Calculated properties

HSE06 hybrid DFT gives cubic perovskite LiTaO3 (remark: doubtful) an orientationally averaged effective hole mass (harmonic average) of 1.585 m0.